* shorted parallel-plate capacitor made of (0001)-oriented WZ Al₀.₆₇Sc₀.₃₃N and (001)-oriented, ruthenium-terminated RuAl electrodes, 8 cation planes thick, ordered alloy with zigzag chains of the rarer cation, CsCl-type RuAl strained to fit the film, abrupt single-domain model, polarized from bottom to top, with one N moved from the film's outermost layer into the electrode at the top interface, one per 83 Å², neutral cell, planes counted from the interface that the polarization points away from: r2SCAN+rVV10 (remark: not checked against measurements; the electrode is strained by up to 5.5%) defect-induced band shift in cation layer 7 with respect to the Fermi level -0.27 eV, defect-induced band shift in cation layer 8 with respect to the Fermi level -0.15 eV
* Rh(MeCp)(chd) adsorbed on Rh(211) precovered with 7.9 NH per nm², 1.78 nm² cell, chd: 1,3-cyclohexadiene: RPBE//rev-vdW-DF2 (remark: a rough estimate, and no saddle) energy for the molecule to squeeze through the adlayer, with the gas-phase molecule as zero 1.75 eV
* a-Ta₂O₅ (4.7 OH/nm²), Ta atom (in C6H18N3Ta; bonded to 3 N, and to 2 O of the surface) of the adsorbed product of the step O-H* + O-Ta(NMe2)4* → (O)2Ta(NMe2)3* + HNMe2 (earlier: Ta(NMe2)5 binds at O-H and loses NMe2 as HNMe2), coverage 0.79 × 10¹⁴ cm⁻²: r2SCAN on r2SCAN+rVV10 geometries (remark: one small patch, and a learned potential made the glass; the surface is metastable, as it has a lower form; the product may have lower forms) ground-state Bader charge of Ta 2.60 e, Bader charge on Ta in the core-hole state, including the charge of the hole 2.36 e, number of electrons gained by the adsorbate on core-hole formation from Bader analysis, which overestimates the charge transfer 0.29
* fluorine-passivated Ge(100)-2×1 surface with one fluorine atom on each dimer atom, etch step (*Ge)2(*GeF)GeF + F2(g) → (*Ge)(*GeF)GeF2 + *GeF (F2 breaking the Ge-Ge back bond), A_cell = 1.28 nm²: r2SCAN+rVV10 d(Ge–F), shorter of the two new bonds, product 1.72 angstrom, newly formed Ge-F bond distance in the relaxed product, longer of two 1.80 angstrom